First-principles data

Within DD-PBE0 on HSE06 geometries, the Zr_Hf–La_Hf pair in polar orthorhombic HfO2 (space group Pca21) (charge 0, spin 1/2, about C1 symmetry) (remark: a lower, rearranged state exists; the electron may be partly the host's own) is found to have a total hafnium spin population of -0.02 electrons, a total lanthanum spin population of 0.03 electrons, a total oxygen spin population of 0.99 electrons and a total zirconium spin population of 0.00 electrons.

Within PBEsol on HSE06 geometries, the Ta_Hf–La_Hf pair in hafnium zirconium oxide HfZrO4 (space group Pc) (polar orthorhombic phase, Hf and Zr in alternate (001) planes, charge +1, spin 1/2, about C1 symmetry) (remark: a lower, rearranged state exists) is found to have a total hafnium spin population of -0.01 electrons, a total lanthanum spin population of 0.04 electrons, a total oxygen spin population of 0.98 electrons, a total tantalum spin population of 0.00 electrons and a total zirconium spin population of 0.00 electrons.